First-principles data

NiWN2 in P6_3/mmc, #194 by DFT-r2SCAN → calculated density 11.79 g/cm3, E_coh per atom 5.87 eV atom⁻¹
Al2HfSe5 in R3m, #160 by r²SCAN+rVV10 → calculated density 5.47 g/cm3, energy above the convex hull of competing phases 17 meV atom⁻¹, E_coh per atom 4.65 eV atom⁻¹
Mn4O5(OH)3 in Cm, #8 by r²SCAN+U → calculated density 4.48 g/cm3, energy above the convex hull of competing phases 25 meV atom⁻¹
GeTaS4 in P2_1/m, #11 by r²SCAN+rVV10 → calculated density 4.90 g/cm3, energy above the convex hull of competing phases 25 meV atom⁻¹, E_coh per atom 4.90 eV atom⁻¹, total DOS at the Fermi energy 0.12 per eV per atom